Computed values

[DD-PBE0] N on O's site in amorphous In-Ga oxide (In:Ga = 2:1), at an O site originally bonded to Ga at 1.87 Å, Ga at 1.89 Å, In at 2.41 Å, In at 2.47 Å (remark: a learned potential made the glass; not checked against measurements, and a related check on crystals missed; a single hole may be bound too weakly; one site in one model; a lower form of another sort isn't counted): effective correlation energy U = -0.47 eV